First-principles data

formula; space group; system; theory; atomic volume [A^3/atom]
rhombohedral InGa4Sb5; R3m; +2% isotropic strain within the (0001) plane; DFT (PBEsol); 30.6